According to HSE06+D3(BJ), P substituting for Se (site 3 of 4) in NbSn4S6Se4 [P3m1] (1 in 12) (remark: doubtful: it includes the strain energy of another functional's geometry) has a substitutional energy of 2.1 eV. At the optB88-vdW level, S(As) in tetragonal B4P2AsSb [P-4m2] (sublattice concentration 1/8) (remark: doubtful: it includes the strain energy of another functional's geometry) shows a substitutional energy of 0.7 eV. At the r2SCAN+SOC level, Pb(In) in hexagonal diindium selenide (In2Se) [P63/mmc] (sublattice concentration 1/16) shows a substitutional energy of 0.5 eV. According to PET-OMat-S (machine-learned potential), Mg(Ag) in cubic PtAg3 [Pm-3m] (sublattice concentration 1/24) has a substitutional energy of -1.4 eV. According to SOGGA, Si(P) (site 2 of 6) in monoclinic WMo3P6As2 [Cm] (sublattice concentration 1/18) (remark: doubtful: it includes the strain energy of another functional's geometry) has a substitutional energy of 0.5 eV. At the vdW-DF-cx level, Ga(Au) (next to 5 Au, 1 Cu and 5 In) in rhombohedral Au6CuIn3 [R-3] (sublattice concentration 1/24) (remark: doubtful: it includes the strain energy of another functional's geometry) shows a substitutional energy of 0.1 eV. At the AM05 level, N(O) (site 2 of 3) in monoclinic Sr2TiPbO6 [P21/c] (sublattice concentration 1/24) (remark: doubtful: it includes the strain energy of another functional's geometry) shows a substitutional energy of 4.8 eV. According to HSE, Hf(Sc) (11-fold site) in trigonal Sc6RuP2 [P31m] (sublattice concentration 1/18) has a substitutional energy of 0.0 eV. At the HSE level, Mo(Nb) in tetragonal Ta2NbSb [P42/mmc] (sublattice concentration 1/8) (remark: doubtful: it includes the strain energy of another functional's geometry) shows a substitutional energy of 0.4 eV. At the HSE level, Li(Ag) in tetragonal Ca4MgAg [P4/mmm] (sublattice concentration 1/4) shows a substitutional energy of 0.6 eV. At the HSE level, P(S) in cubic Rh3Bi2S2 [I213] (sublattice concentration 1/8) (remark: doubtful: the cells may differ in a second way, such as a distortion that only some of them made, so their differences needn't come from the stated change) shows a substitutional energy of 0.2 eV. At the HSE level, Se substituting for Cl in PbFCl-type CaHCl [P4/nmm] (1 in 16) shows a substitutional energy of 2.9 eV. According to GGA-PBEsol, Sn(Ga) (site 2 of 2) in monoclinic Sc5Ga3N8 [P2/m] (sublattice concentration 1/6) has a substitutional energy of 1.3 eV. According to MS1, Pt(Sn) in kesterite copper zinc tin selenide (sublattice concentration 1/5) (remark: doubtful: it includes the strain energy of another functional's geometry) has a substitutional energy of 1.7 eV. According to PET-OMat-S (machine-learned potential), Si(Sn) in hexagonal Ti2Sn [P63/mmc] (sublattice concentration 1/12) has a substitutional energy of -0.7 eV. At the r²SCAN level, S(F) (next to 2 Ni and 1 Zn) in orthorhombic SrNi2ZnF8 [Cmmm] (sublattice concentration 1/32) shows a substitutional energy of 4.0 eV.